Compound, Space group, System, Theory, Remark, Result
H interstitial in the interfacial region of amorphous Al2O3 on the (-201) surface of β-Ga2O3, -, "4.3 Å into the β-Ga2O3 from interface 1, bonded to 1 O at charge +1, bonded to 2 Ga at charge -1", r2SCAN meta-GGA, one site in one model; shallow levels aren't counted, stable charge across the gap of β-Ga2O3 1 e
single N atom adsorbed on clean RuO2(110), -, -, transition-state theory on RPBE with rev-vdW-DF2's prefactor, "the same calculation in r2SCAN+rVV10 missed its lab check on barriers; the adatom is metastable, as it's lower once it enters or rearranges the surface; the slab's magnetism may be an artefact; the prefactor is assumed, and may be tenfold off", "rate constant k_hop(25 °C) per path, easiest direction 2.6e-12 s⁻¹; rate constant k_hop(100 °C) per path, easiest direction 1.9e-07 s⁻¹; rate constant k_hop(250 °C) per path, easiest direction 0.069 s⁻¹; rate constant k_hop(400 °C) per path, easiest direction 83 s⁻¹"
α-cristobalite SiO2(101) slab bearing 4.9 single silanols (≡Si-OH) per square nanometer of surface, -, "band of the Si-O stretch of OH bonded to Hf and Si (mixed with the torsion of OH bonded to Si; 2 modes per cell) at the reacting site before the step Hf-O-H* + HfCl4 → Hf-O-HfCl3* + HCl (earlier: HfCl4 binds at O-H and loses Cl as HCl, then H2O replaces the grafted group's Cl with OH, releasing HCl (three times)), 1.6 nm² supercell", rev-vdW-DF2, -, average interatomic distance in the bonds that stretch 1.682 Å
reaction AlH(CH3)2* → AlH(CH3)* + CH3* on Al-terminated γ-TiAl(110) precovered with 7.3 Br per nm², -, 1.37 nm² surface supercell, optB88-vdW//rev-vdW-DF2, this method puts whole depositions too far uphill; the surface itself rearranges; the layer rearranges into a lower form than its reference; an adsorbed state may be short-lived; the layer has a lower arrangement that the search missed; may include a further rebuilding of the surface, reaction energy with each species adsorbed separately -0.18 eV
germanium (Ge), -, "H_i center, at the measured lattice, charge 0, spin 1/2, about D3d symmetry, nucleus: Ge with 4 Ge at 2.44 to 2.45 Å, 7.66 Å from the atom with the most spin, mean of 6 alike", r2SCAN on HSE06 geometries, this charge is never the stable one; probably depends on the cell's size, atomic spin population (Voronoi partitioning) 0.008 electrons
reactant complex of the gas-phase abstraction Co(tmeda)Cl2 + NH2 → Co(CH3N(CH3)CH2CHN(CH3)CH3)Cl2 + NH3, -, triplet; tmeda: tetramethylethylenediamine, ωB97X-D3(BJ), spin-contaminated, S − S(separated reactants) at 298 K and 1 bar -180.1 J/(mol K); length of the extra cobalt-nitrogen bond connecting the two reaction partners 1.81 Å; Co-N Mayer bond order (extra bond between the reactants) 1.08; net Hirshfeld charge on the first reactant moiety 0.13 e; net spin population on the first reactant fragment 1.80
organosilicate glass (SiCOH) with one methyl group to three Si (modelled as Si30C10O55H30), -, "reaction Si-O + CH3OH → Si-OCH3 + H-O of one molecule with one Si-O bond, at one 1.6 Å bond picked as typical, with the attacked Si bonded to 4 O, and the leaving O to 2 Si at an angle of 147° to the bond", r2SCAN+rVV10, this method missed its lab check on reaction energies; the glass is a bond-switching model, energy of the product minus that of the free molecule plus the empty glass 0.18 eV
cubic yttria, -, Ni_i center, HSE06 hybrid DFT, a lower state may be missing; a charge may not be stable; the carriers may be the host's own; this method missed its lab check, upper limit of the stable charge-state range 3 e; lowest stable charge state -2 e
the reactant complex of the gas-phase reaction Si(CH3)3(OCH3) + SiCl(OSiH3)3 → SiCl(CH3)3 + Si(OCH3)(OSiH3)3, -, singlet; second reactant: a molecular model of a chloride; surface modeled: silica, PW6B95-D3(BJ)//ωB97X-D3(BJ), not checked against measurements, "H_rel (298 K, separated reactants as zero) -37.0 kJ mol⁻¹"
baddeleyite-type hafnia, -, "V_O–S_O complex, net charge +1, electron spin 1/2, host O sites with 3 bonds to Hf averaging 2.08 Å and 3 averaging 2.08 Å, symmetry close to C1", r2SCAN on HSE06 geometries, -, total hafnium spin population 0.62 electrons; total oxygen spin population 0.30 electrons; total sulfur spin population 0.08 electrons
V_Si near the interface of ZrO2/SiO2 on Si(001), -, "interface 1, upper Si (001) face/SiO2, 7.2 Å on the Si side, 4 Si coordination at the site, EF = EV of Si, vs. Si", HSE06 hybrid DFT, one site in one model; a nearby site is lower; a lower state of another sort isn't counted; not checked against measurements, "ΔEf, charge state +2 4.07 eV; ΔEf, charge state +1 3.97 eV; ΔEf, charge state 0 4.23 eV"
"Sr and Sn co-doped wurtzite GaN (16.7% and 16.7% of cation sites, respectively)", -, "stress-free, single Ga32Sr8Sn8N48 special quasirandom structure, lowest-barrier path found without constraints for polarization reversal in 48 formula units", HSE06 on r2SCAN+rVV10 geometries, -, calculated E_gap (at the transition state) 1.3 eV
first transition state in the aqueous cleavage of the Si-O bond of Si(OH)3-OH by H3PO4, -, "no further explicit waters, etchant at 1 mol/L, associative path; at this point: Si-O forms and H transfer", ωB97M-V/SMD//B3LYP-D4, -, Wiberg bond order between the central Si and the leaving O 0.65; partial charge on the central Si from IAO population analysis 1.91 e; leaving O atom charge (IAO) -0.95 e; bond order (Wiberg) of the nascent Si–O bond 0.39
Cu2Al3, P-3m1, "free-standing 0.74 nm diameter [2-1-10] nanowire, 12 atoms per repeat, as Al7Cu5, 300 K, current along the wire", PBEsol on rescaled r2SCAN geometries, not checked against measurements; partly reconstructed from the ideal cut, ballistic conductance at E − EF = -0.2 eV 4.10 G₀; ballistic conductance at E − EF = -0.1 eV 4.08 G₀; ballistic conductance at E − EF = +0.1 eV 5.93 G₀; ballistic conductance at E − EF = +0.2 eV 5.58 G₀
intermediate in the aqueous cleavage of the Si-Si bond of Si(SiH3)(OH)2-SiH3 (a cluster model of silicon) by HF, -, "2 further explicit waters, etchant at 1 mol/L, associative path; at this point: adduct", B3LYP-D4/C-PCM, -, length of the Si–Si bond to the leaving group 2.356 Å; length of the new Si-F bond 1.806 Å; new bond–leaving group bond angle 86 deg
P at the Σ9 (114)[1-10] symmetric tilt grain boundary in fcc Rh, -, "substituting for Rh, 0.82 solute atoms per nm²", PBEsol + Landauer transport, the same calculation in r2SCAN missed its lab check on pure metals' clean boundaries; may not be converged, additional specific resistance due to the solute 0.045 fΩ m²; resistance-area product 0.464 fΩ m²; mean electron reflectivity 52.2 %; Landauer conductance per unit area 1.126 ×10¹⁵ S/m²
Ru substituting for Cu at the coincidence interface of Al-terminated θ-CuAl2(001) with O-terminated α-quartz SiO2(0001), -, "one impurity atom per 1.08 nm², near-coincidence match of 3:5 surface cells, in-plane rotation 15°, misfit accommodated by straining SiO2 3.5% and -0.4%", RPBE, "not checked against measurements; an idealized interface, with no sites tried inside the SiO2; the partner has distorted", "segregation energy at the most stable site, relative to a substitutional site in bulk CuAl2 (negative = favorable segregation) -0.60 eV"
Y adatom on Pt(111), -, -, DFT (PBEsol), the same calculation in r2SCAN+rVV10 missed its lab check on metal adatoms, "adatom adsorption energy, E_ads = E(slab+atom) − E(slab) − E(atom) -7.575 eV"
reaction CH3C(O)OOH + SiF3(Si(GeH3)3) ⟶ CH3COOH + SiF3(OSi(GeH3)3) (aqueous), -, "in pure water, 1 M undissociated molecules, continuum solvation only", ωB97M-V/C-PCM//B3LYP-D4, checked against only a few measurements, ΔrG(25 °C) -505.5 kJ mol⁻¹
WS2, -, "recoiling S atom, 2H polytype, bonded to 3 W, 150-atom cell at 0 K, at r2SCAN+rVV10's lattice, kicked along [-0.18 -0.82 1 0.12], 50° from pointing at a bonded neighbour, on a line that passes 0.8 Å from the W atom 3.9 Å ahead, one trajectory after a recoil of 11.9 eV", r2SCAN molecular dynamics, -, excess potential energy over the defect-free crystal at t = 42.22 fs 8.87 eV; excess potential energy over the defect-free crystal at t = 60.51 fs 10.15 eV; excess potential energy over the defect-free crystal at t = 92.26 fs 9.45 eV; excess potential energy over the defect-free crystal at t = 133.67 fs 9.43 eV; excess potential energy over the defect-free crystal at t = 199.03 fs 10.03 eV; excess potential energy over the defect-free crystal at t = 294.58 fs 9.33 eV
pristine (0001) facet of Co, -, "ordered monolayer of the thiol C12H10S (R-SH → RS* + ½ H2, R = biphenyl-4-yl), coverage 3.81 molecules nm⁻², 2 per surface cell", rev-vdW-DF2, this kind of calculation missed its lab check; such tilts were far too large, average chain tilt angle with respect to the surface normal 36.5 deg
metal-ferroelectric-metal stack of (001)-oriented P4mm KNbO3 and V(001) electrodes at zero bias, -, "16 cation planes thick, ending in NbO2 below and KO above, bcc V strained to fit the film, abrupt single-domain model, polarized away from the top interface, reached by spontaneous reversal from the opposite polarity", LDA on r2SCAN+rVV10 geometries, "the same calculation in HSE06 missed its lab check; the electrode is strained by up to 5.8%; sensitive to the k-mesh; carriers spilled into the film in r2SCAN+rVV10, so barriers and fields reflect a pinned band edge, not the interface", electron SBH at the interface on the tail side of the polarization vector -0.41 eV; electron barrier Φe at the interface with positive bound polarization charge -0.27 eV; hole Schottky barrier height with polarization pointing away from the interface 1.94 eV; φBp at the interface where P points from the film into the electrode 1.79 eV
Si dangling bond (backed by three C) with added SH near the interface of Al2O3 on 4H-SiC(0001), -, 0.9 Å into the 4H-SiC from its (0001) silicon-face interface with Al2O3 (interface 1), HSE06 hybrid DFT, one site in one model; shallow levels aren't counted; a lower structure may be missing; the passivant also bonds to other atoms; the passivant doesn't stay bonded at the defect; the defect moves or rebonds away from this site; a nearby site is lower; a lower state of another sort isn't counted; its depth differs with its charge, stable charge state in the p-type limit (EF at the top of the 4H-SiC valence band) 2 e; stable charge state at the CBM of 4H-SiC 0.00 e
"Ir(111) + 1/4 ML O (fcc hollows, 2×2)", -, "band of the bend of CH bonded to two C and Ru (mixed with the C-C stretch of CH bonded to two C and Ru; the 5th highest in wavenumber of 7 such; 7 modes per cell) at the reacting site after the step RuCp2 → C10H9Ru* + H* (RuCp2 dissociates at a C-H bond of a ring), 1.0 nm² supercell", DFT (PBEsol), such values missed their lab check in r2SCAN+rVV10; the product may have lower forms, harmonic vibrational frequency (intensity-weighted average) 1010 cm⁻¹